Simulation summary

DFT-r2SCAN predicts that a dilute O solute on N's site in ScZrN2 [P4/mmm] (remark: with a chemical potential of -3.82 eV for the replaced atom) has a solution energy relative to the elemental solute of -5.77 eV.
DFT-r2SCAN gives a dilute Sc impurity in monoclinic Ni3Sn4 [C2/m, monoclinic] (remark: it replaces Sn; with a chemical potential of 0.0 eV for the replaced atom) a solution energy relative to the elemental solute of -1.08 eV.
DFT-r2SCAN predicts that a dilute Cu solute in D019 Fe3Sn [P63/mmc] (remark: it replaces Fe; with a chemical potential of 0.0 eV for the replaced atom) has a solution energy relative to the elemental solute of 0.25 eV.
DFT-r2SCAN gives a dilute Cu solute in Hf3Al3C5 [P63/mmc] (remark: it replaces Al; with a chemical potential of -0.42 eV for the replaced atom) a solution energy relative to the elemental solute of 1.13 eV.
DFT-r2SCAN predicts that a dilute Cu impurity in tetragonal Ce2PtIn8 [P4/mmm, tetragonal] (remark: it replaces Pt; with a chemical potential of -2.02 eV for the replaced atom) has a solution energy relative to the elemental solute of -0.14 eV.
DFT-r2SCAN gives a dilute Au impurity in tetragonal Sr2Bi2Ti2OF2 [I4/mmm, tetragonal] (remark: it replaces O; with a chemical potential of -5.67 eV for the replaced atom) a solution energy relative to the elemental solute of -0.37 eV.
DFT-r2SCAN predicts that a dilute S impurity in rock-salt VN (remark: it replaces N; with a chemical potential of -1.58 eV for the replaced atom) has a solution energy relative to the elemental solute of 0.77 eV.
DFT-r2SCAN predicts that a dilute Al solute in Nb [Im-3m] (remark: it replaces Nb) has a solution energy relative to the elemental solute of -0.75 eV, a solution energy at the solubility limit of 0.29 eV, a volume change of -2.4 Å³ per solute atom and an E_bind of the solute with its most strongly bound neighboring vacancy of 0.35 eV.
DFT-r2SCAN predicts that a dilute Ni impurity in tetragonal Hf5Te4 [I4/m, tetragonal] (remark: it replaces Hf; with a chemical potential of -0.25 eV for the replaced atom) has a solution energy relative to the elemental solute of 0.51 eV.
DFT-r2SCAN gives a dilute Si impurity in hexagonal Ni3In (remark: it replaces In; with a chemical potential of -0.44 eV for the replaced atom) a solution energy relative to the elemental solute of -1.39 eV.
DFT-r2SCAN gives a dilute Hf impurity in orthorhombic Mn2CoSn [Imm2, orthorhombic] (remark: it replaces Co; with a chemical potential of -0.48 eV for the replaced atom) a solution energy relative to the elemental solute of -0.45 eV.
DFT-r2SCAN gives a dilute Te impurity in oP10-CrB4 (remark: it replaces B; with a chemical potential of -0.15 eV for the replaced atom) a solution energy relative to the elemental solute of 7.51 eV.
DFT-r2SCAN predicts that a dilute Ge impurity in famatinite-type Cu3AsSe4 (remark: it replaces As; with a chemical potential of -0.28 eV for the replaced atom) has a solution energy relative to the elemental solute of -1.31 eV.
DFT-r2SCAN predicts that the dilute Ca_Sc defect in cubic ScB12 (remark: with a chemical potential of -2.95 eV for the replaced atom) has a solution energy relative to the elemental solute of -1.96 eV.
r2SCAN+rVV10 predicts that a dilute Cu impurity in 1T-TiSe2 (remark: it replaces Ti; with a chemical potential of -3.91 eV for the replaced atom) has a solution energy relative to the elemental solute of 0.73 eV.
r2SCAN+rVV10 gives a dilute Al impurity in rhombohedral Sb (remark: it replaces Sb) a solution energy relative to the elemental solute of 0.29 eV, a solution energy at the solubility limit of 0.77 eV and a volume change of -13.8 Å³ per solute atom.
DFT-r2SCAN predicts that a dilute Hf impurity in body-centered cubic Mo (remark: it replaces Mo) has a solution energy relative to the elemental solute of -0.47 eV, a solution energy at the solubility limit of 0.03 eV, a volume change of 4.0 Å³ per solute atom and an E_bind of the solute with its most strongly bound neighboring vacancy of 0.09 eV.
DFT-r2SCAN predicts that a dilute Mn impurity in cubic Ti3Sb [Pm-3n, cubic] (remark: it replaces Sb; with a chemical potential of -1.78 eV for the replaced atom) has a solution energy relative to the elemental solute of -0.31 eV.
DFT-r2SCAN gives a dilute S impurity in cubic Mn2CoAl [F-43m, cubic] (remark: it replaces Al; with a chemical potential of -0.56 eV for the replaced atom) a solution energy relative to the elemental solute of 0.90 eV.
r2SCAN+rVV10 gives a dilute F solute on S's site in TlEuS2 [R-3m] (remark: with a chemical potential of -0.04 eV for the replaced atom) a solution energy relative to the elemental solute of -3.64 eV.
DFT-r2SCAN gives a dilute Ga solute in MnPt [P4/mmm] (remark: it replaces Mn; with a chemical potential of -1.23 eV for the replaced atom) a solution energy relative to the elemental solute of -0.79 eV.
DFT-r2SCAN gives a dilute Mn solute in purple plague (AuAl2) [Fm-3m] (remark: it replaces Al; with a chemical potential of -0.63 eV for the replaced atom) a solution energy relative to the elemental solute of -0.02 eV.
DFT-r2SCAN predicts that a dilute Si impurity in η2-CuAl (remark: it replaces Al; with a chemical potential of -0.26 eV for the replaced atom) has a solution energy relative to the elemental solute of 0.45 eV.
DFT-r2SCAN gives a dilute Zn solute in Cr [Im-3m] (remark: it replaces Cr) a solution energy relative to the elemental solute of 0.45 eV, a solution energy at the solubility limit of 0.62 eV and a volume change of 3.9 Å³ per solute atom.